Calculated properties

When HfSn3O8 (No. 5) is calculated with r2SCAN+rVV10 (remark: doubtful: it includes the strain energy of another functional's geometry), the E_f is -1.96 eV atom⁻¹.